| Compound | Symmetry | System | Theory | Volume [Å^3/atom] |
|---|---|---|---|---|
| Cd0.35Zn0.65SnAs2 | I-42d, No. 122 | statistically disordered mixed crystal | r²SCAN+rVV10 | 26 |